Computed values

At the r²SCAN level, Y2Zr3O9 (space group P1) shows a volume of 12.5 Å³ per atom.